DFT results

Crystal; Symmetry; Case; Theory; Remark; γ_surf [J m-2]
NiAl2 (100) surface; Immm; film thickness 7.8 Å; WC; doubtful: it includes the strain energy of another functional's geometry; 1.60
SrMgAg (100) surface; P4/nmm; film thickness 4.5 Å; PBEsol; -; 0.64